First-principles data

Formula, Symmetry, Theory, Real permittivity ε′ at 633 nm, Imaginary part of the dielectric constant at a wavelength of 633 nm
Ti2MnAl, P4/mmm, r2SCAN, 17, 30
Pd3Au3In, R-3m, r2SCAN, -8.7, 17